Computed values

Task: estimate the r2SCAN+rVV10 result for the 121Sb Mössbauer spectrum of NaSr2SbBr8 (space group P2/m).
Answer: isomer shift against InSb (Sb) -9.82 mm/s, quadrupole coupling (Sb) -2.65 mm/s, field gradient Vzz (Sb) 6.04 ×10²¹ V/m² and field gradient's asymmetry (Sb) 0.02

Task: estimate the r2SCAN+rVV10 result for the 121Sb Mössbauer spectrum of SbSeF (space group P3m1).
Answer: isomer shift against InSb (Sb) -8.50 mm/s, quadrupole coupling (Sb) 6.51 mm/s, field gradient Vzz (Sb) -14.8 ×10²¹ V/m² and field gradient's asymmetry (Sb) 0.00

Task: estimate the r2SCAN+rVV10 result for the 121Sb Mössbauer spectrum of Bi2SbSe4 (space group C2/m).
Answer: isomer shift against InSb (Sb) -6.70 mm/s, quadrupole coupling (Sb) 11.26 mm/s, field gradient Vzz (Sb) -25.7 ×10²¹ V/m² and field gradient's asymmetry (Sb) 0.03

Task: estimate the r²SCAN result for the 121Sb Mössbauer spectrum of Sr2Ir4Ge3Sb (space group P-4m2).
Answer: isomer shift against InSb (Sb) 2.01 mm/s, quadrupole coupling (Sb) 6.12 mm/s, field gradient Vzz (Sb) -13.9 ×10²¹ V/m² and field gradient's asymmetry (Sb) 0.00

Task: estimate the r²SCAN result for the 121Sb Mössbauer spectrum of Sr2Cu4SbAs3 (space group P-4m2).
Answer: isomer shift against InSb (Sb) -0.82 mm/s, quadrupole coupling (Sb) 12.69 mm/s, field gradient Vzz (Sb) -28.9 ×10²¹ V/m² and field gradient's asymmetry (Sb) 0.00

Task: estimate the r²SCAN result for the 121Sb Mössbauer spectrum of Gd2FeSbO7 (space group Imma).
Answer: isomer shift against InSb (Sb) 7.86 mm/s, quadrupole coupling (Sb) -5.68 mm/s, field gradient Vzz (Sb) 13.0 ×10²¹ V/m² and field gradient's asymmetry (Sb) 0.35

Q: What does r2SCAN+rVV10 give for the 121Sb Mössbauer spectrum of BaSc2Sb2O (space group P4/mmm)?
A: The isomer shift against InSb (Sb) is 0.99 mm/s, the quadrupole coupling (Sb) is -2.88 mm/s, the field gradient Vzz (Sb) is 6.56 ×10²¹ V/m² and the field gradient's asymmetry (Sb) is 0.00.

Task: estimate the r2SCAN+rVV10 result for the 121Sb Mössbauer spectrum of RbCdSbS3 (space group P2_1/m).
Answer: isomer shift against InSb (Sb) -6.66 mm/s, quadrupole coupling (Sb) 10.48 mm/s, field gradient Vzz (Sb) -23.9 ×10²¹ V/m² and field gradient's asymmetry (Sb) 0.05

Task: estimate the r2SCAN+rVV10 result for the 121Sb Mössbauer spectrum of Y2ZnSb (space group Amm2).
Answer: isomer shift against InSb (Sb) 1.76 mm/s, quadrupole coupling (Sb) 3.43 mm/s, field gradient Vzz (Sb) -7.83 ×10²¹ V/m² and field gradient's asymmetry (Sb) 0.41

Task: estimate the r²SCAN result for the 121Sb Mössbauer spectrum of Ba2ScSbO6 (space group Fm-3m).
Answer: isomer shift against InSb (Sb) 8.38 mm/s and quadrupole coupling (Sb) 0.00 mm/s

Task: estimate the r2SCAN+rVV10 result for the 121Sb Mössbauer spectrum of AgIn2SbTe2 (space group I-4m2).
Answer: isomer shift against InSb (Sb) 0.44 mm/s, quadrupole coupling (Sb) -0.45 mm/s, field gradient Vzz (Sb) 1.03 ×10²¹ V/m² and field gradient's asymmetry (Sb) 0.00

Q: What does r²SCAN give for the 121Sb Mössbauer spectrum of Y2Pt8Sb (space group Amm2)?
A: The isomer shift against InSb (Sb) is 2.13 mm/s, the quadrupole coupling (Sb) is 5.51 mm/s, the field gradient Vzz (Sb) is -12.6 ×10²¹ V/m² and the field gradient's asymmetry (Sb) is 0.61.

Task: estimate the r²SCAN result for the 121Sb Mössbauer spectrum of RuSb2O6 (space group P4_2/mnm).
Answer: isomer shift against InSb (Sb) 4.80 mm/s, quadrupole coupling (Sb) 1.75 mm/s, field gradient Vzz (Sb) -3.99 ×10²¹ V/m² and field gradient's asymmetry (Sb) 0.89

Task: estimate the r²SCAN result for the 121Sb Mössbauer spectrum of Sr2Rh3Sb (space group P6_3/mmc).
Answer: isomer shift against InSb (Sb) 1.74 mm/s and quadrupole coupling (Sb) -0.11 mm/s

Task: estimate the r²SCAN result for the 121Sb Mössbauer spectrum of Sc3SbP (space group Pmmn).
Answer: isomer shift against InSb (Sb) 1.68 mm/s, quadrupole coupling (Sb) -3.24 mm/s, field gradient Vzz (Sb) 7.40 ×10²¹ V/m² and field gradient's asymmetry (Sb) 0.44

Q: What does r²SCAN give for the 121Sb Mössbauer spectrum of In8Sb (space group I4/mmm)?
A: The isomer shift against InSb (Sb) is -2.93 mm/s, the quadrupole coupling (Sb) is -2.48 mm/s, the field gradient Vzz (Sb) is 5.66 ×10²¹ V/m² and the field gradient's asymmetry (Sb) is 0.00.